cristobalite-like GeSe2 in I-42d, Pt on Ge's site by r²SCAN+rVV10 → distance from the Pt atom to its nearest neighbour, Se (charge -3) 2.46 Å, displacement of the Pt atom from the lattice site (charge -3) 0.61 Å, distance from the Pt atom to its nearest neighbour, Se (charge -4) 2.47 Å, displacement of the Pt atom from the lattice site (charge -4) 0.81 Å
amorphous SiO2 with 4.1 OH per nm², band of the bend of OH bonded to Si (the highest in wavenumber of 3 such; one mode per cell) at the reacting site before the step O-H* + SiMe3(OEt) → O-SiMe2(OEt)* + CH4, 1.5 nm² cell by GGA-PBEsol (remark: not checked against measurements; one small patch, and a learned potential made the glass) → infrared intensity (per cell, field normal to the surface) 21 km/mol
protonolysis channel of the gas-phase SnCl$_4$ + CH$_3$C(O)OH reaction leading to Sn(CH$_3$C(O)O)Cl$_3$ + HCl by PBE0-D3(BJ)//ωB97X-D3(BJ) (remark: the same calculation in ωB97M-V missed its lab check on activation energies) → activation enthalpy at 298 K (from separated reactants, singlet path) 38.9 kJ/mol
Ga_Si near the SiO$_2$/Al$_{0.25}$Ga$_{0.75}$N polar-face interfaces, 1.8 Å inside a-SiO$_2$, from interface 1, the metal face (0001) of Al$_{0.25}$Ga$_{0.75}$N against SiO$_2$, at a 4-fold O-coordinated site by HISS (remark: one site in one model; involves a charge at which the stack's own anions bond to each other; the same calculation in HSE06 missed its lab check) → effective correlation energy U (charge 0) 0.20 eV
freestanding (10$\bar{1}$0)-oriented film of wurtzite GaN (P63mc, 6 cation layers thick), dopants in the second cation layer: 1 Al for Ga in a bare 2×1 cell of 33 Å² by r²SCAN+rVV10 (remark: not checked against measurements) → solution energy (taking up wurtzite AlN and giving off wurtzite GaN) 0.037 eV per Al, change on doping in the vacuum-level step (face near the dopants minus far face) -0.03 eV
Li/P co-doped zinc-blende GaN (12.5% Li and 12.5% P, as fractions of cation sites), unstressed, disorder represented by a single Ga$_{36}$Li$_6$P$_6$N$_{48}$ quasirandom cell by r²SCAN+rVV10 → mean Bader charge of Ga 1.65 e, mean Bader charge of P 3.43 e, mean Bader charge of Li 0.87 e, mean Bader charge of N -1.78 e
amorphous 4:1:1 indium-gallium-zinc oxide, Zn atom (bonded to 4 O; 3.98 Å from the defect) at an O vacancy with one H 2.9 Å away (charge -1; as H on metal; the missing O was bonded to 3 In and 1 Zn; the metals nearest to the vacant site are In at 1.9 Å, In at 2.1 Å, Zn at 2.2 Å, In at 2.2 Å and In at 3.6 Å) by LAK on r²SCAN geometries (remark: such values missed their lab check; a learned potential made the glass; it may ionize in a larger cell; metals trap two of the electrons, and in HSE06 such forms are almost never as stable as charge +1) → quadrupole coupling C_Q of ⁶⁷Zn -16.0 MHz
precursor complex in the gas-phase ligand metathesis of InH$_2$Cl with BH$_3$ giving InH$_3$ and BH$_2$Cl, spin-zero state by PBE0-D3(BJ)//ωB97X-D3(BJ) (remark: not checked against measurements) → enthalpy at 298 K relative to the separated reactants -127.9 kJ/mol
β-Ga2O3 in C2/m, Ca on Ga's site next to a vacancy of O, on the O site with 3 Ga neighbours at a mean 1.91 Å and the Ga site with 6 O neighbours at a mean 2.00 Å, net spin 1 μB at charge +2 and 0 μB at charge +1, in a metastable form at charge +2 by HISS (remark: such values missed their lab check) → emission width at 0 K (electron capture at charge +2) 0.56 eV
Ir(C$_2$H$_4$)$_2$(acac)* on Ir(100), acac: acetylacetonate by rev-vdW-DF2 (remark: this method missed its lab check) → adsorption energy (negative if bound) -3.59 eV, formation energy (against Ir(s), CH4(g), H2O(g) and H2(g)) 6.93 eV
uncoated AlN(10$\bar{1}$0) substrate, ordered monolayer of the thiol C6H5F9S (R-SH → RS* + H*, R = 1H,1H,2H,2H-perfluorohexyl, H* on a surface anion), 2.16 × 10¹⁴ molecules/cm², 1 per cell by BEEF-vdW on rev-vdW-DF2 geometries (remark: not checked against measurements) → reaction energy per molecule (from the uncoated surface and the gas, negative if favourable) -3.25 eV
bare Pt(111) slab, C atom (in C12H9Co2O6; bonded to 3 H and C; one of 3 alike) of reacted dicobalt hexacarbonyl tert-butylacetylene (split into C12H9Co2O6 (on Pt) and H (on Pt)), coverage = 0.94/nm2 by r²SCAN ΔSCF on r²SCAN+rVV10 geometries (remark: its lab check passed, but had no case like this; other products may be lower; a charge-transfer final state, so the main line may lie higher) → core-level C 1s binding energy (from the Fermi level, calibrated to one measured line) 283.67 eV
nickel-containing Σ = 3 (112)[1$\bar{1}$0] symmetrical tilt boundary in face-centred cubic Rh, Rh-site substitution, solute areal density 2.83 nm⁻² by r²SCAN + Landauer transport (remark: this method missed its lab check on pure metals' clean boundaries; the functionals differ widely on the added resistance; what a magnetic solute adds depends strongly on the functional; the functionals differ on the solute's moment; may not be converged) → specific resistance added to the clean boundary's 0.052 fΩ m², specific resistance 0.419 fΩ m², mean electron reflection probability 49.2 %, Landauer conductance per area 1.174 ×10¹⁵ S/m²
amorphous In-Zn mixed oxide with a molar In-to-Zn ratio of 1:3, O atom (bonded to 2 In and 2 Zn; 3.23 Å from the defect) at an O vacancy (charge 0; the missing O was bonded to 1 In and 3 Zn; nearest metals In at 1.7 Å, Zn at 1.8 Å, Zn at 2.1 Å, Zn at 2.5 Å and In at 3.3 Å) by r2SCAN meta-GGA (remark: such values missed their lab check; a learned potential made the glass; it may ionize in a larger cell; the sign means little, as η is near 1) → quadrupole coupling C_Q of ¹⁷O 2.16 MHz, field-gradient asymmetry η 0.99
gaseous Y(NMe2)2(OH), name: bis(dimethylamido)(hydroxo)yttrium by binary-encounter-Bethe (BEB) theory on G0W0 levels//ωB97X-D3(BJ) (remark: not checked against measurements) → electron-impact ionization rate coefficient (Maxwellian electrons, kT = 2 eV) 1.2e-15 m³/s, electron-impact ionization rate coefficient (Maxwellian electrons, kT = 3 eV) 7.5e-15 m³/s, electron-impact ionization rate coefficient (Maxwellian electrons, kT = 5 eV) 4e-14 m³/s, electron-impact ionization rate coefficient (Maxwellian electrons, kT = 10 eV) 1.9e-13 m³/s
NbP in I4$_1$md, unsupported (100) film with a thickness of 1.84 nm, made, 11-atomic-layer film with current flowing along [010] at 300 K by PBEsol + non-self-consistent spin-orbit coupling on rescaled r²SCAN geometries (remark: not checked against measurements; functionals differ widely on its moments; very sensitive to the Fermi level) → ballistic conductance per width (Fermi level shifted by -0.2 eV) 7.71 G₀/nm, ballistic conductance per width (Fermi level shifted by -0.1 eV) 6.32 G₀/nm, ballistic conductance per width (Fermi level shifted by +0.1 eV) 4.83 G₀/nm, ballistic conductance per width (Fermi level shifted by +0.2 eV) 4.86 G₀/nm
diamond cubic Si in Fd-3m, Sb on Si's site next to interstitial C, net spin 1 μB at charge 0 and 0 μB at charge -1 by HISS + one-dimensional multiphonon theory with HSE06 coupling (remark: such values missed their lab check badly, and real capture can be far faster) → direct multiphonon capture cross-section at 300 K (electron capture at charge 0) 6e-15 cm²
Mo growth on Mo(111) by thermal ALD, half-cycle A: MoO$_2$I$_2$, half-cycle B: O$_2$, doses: 10 Pa for 2 s then 100 Pa for 10 s, with 5 s purges by a mean-field microkinetic model on rev-vdW-DF2 (worse than guessing on published processes) (remark: this model missed its lab check; a real surface may go on oxidising; saturation is unsure, as dense layers rebuild the surface; no growth of Mo, with solid MoO2 favoured; that may be false, as this functional puts deposition too far uphill; the precursor alone deposits more if its residues can form a compound) → net Mo growth per cycle (300 °C) 0.00 atoms/nm², net Mo growth per cycle (400 °C) 0.0078 atoms/nm²
Al3Ti in I4/mmm, free-standing 0.91 nm thick (112) film, D022 structure, 4 atomic layers, 300 K, current along [11-1] by RPBE on rescaled r²SCAN geometries (remark: not checked against measurements; functionals differ widely on its moments) → ballistic conductance per width 5.21 G₀/nm, ballistic conductance per cross-sectional area 0.436 ×10¹⁵ S/m², ratio to the bulk's ballistic conductance per area 0.867, ratio to the bulk's conductivity (at the same constant relaxation time) 0.563
interstitial Cl in amorphous Ga-Zn oxide (Ga:Zn = 2:1) by HSE06 (relaxed in HSE06) (remark: a learned potential made the glass; not checked against measurements; a lower hop is often missed; one hop doesn't show how mobile it is) → standard deviation over sites of the lowest single-hop barrier (charge -1, Cl moves to another place) 0.27 eV
monoclinic HfO2 in P21/c, Si on Hf's site next to W on Hf's site, charge +1, spin 1/2, about C1 symmetry, nucleus: O with 1 W at 1.91 Å and 2 Hf at 2.23 to 2.28 Å, 1.91 Å from the atom with the most spin by r²SCAN on HSE06 geometries (remark: in a test radical the isotropic part was over 25% off the all-electron value) → isotropic ¹⁷O hyperfine coupling a -0.94 MHz, axial ¹⁷O hyperfine coupling b (A∥ = a + 2b) -5.18 MHz
gaseous InCl3(PMe3), name: trichloro(trimethylphosphine)indium by G0W0@ωB97X-D3(BJ)//ωB97X-D3(BJ) (remark: not checked against measurements) → binding energy of occupied level 14 (counted from the highest, with levels of like energy grouped) 23.9 eV, binding energy of occupied level 15 (counted from the highest, with levels of like energy grouped) 23.9 eV, binding energy of occupied level 16 (counted from the highest, with levels of like energy grouped) 24.8 eV, binding energy of occupied level 17 (counted from the highest, with levels of like energy grouped) 25.0 eV, binding energy of occupied level 18 (counted from the highest, with levels of like energy grouped) 25.3 eV, binding energy of occupied level 19 (counted from the highest, with levels of like energy grouped) 25.8 eV
the aqueous cleavage of the Si-Ge bond of SiH(GeH3)(OH)-GeH3 (a cluster model of SiGe) by water (helped by NH3), 3 further explicit waters, etchant at 1 mol/L, associative path by ωB97M-V/SMD//B3LYP-D4 (remark: this method missed its lab check; ωB97M-V's barriers for Ge and SiGe are far above those from measured etch rates) → Gibbs energy barrier at 25 °C (largest rise from the reactants or any minimum reached first) 49.8 kJ/mol, log10 of the Eyring rate per bond in s⁻¹ (25 °C, 1 mol/L of etchant) 4.1, log10 of the second-order Eyring rate constant per bond in L mol⁻¹ s⁻¹ (25 °C, dilute limit) 4.1
(30$\bar{3}$2)[1$\bar{2}$10] symmetric tilt grain boundary of hcp Hf by r2SCAN meta-GGA (remark: this method missed its lab check) → grain boundary energy 0.783 J/m², excess volume per area 0.29 Å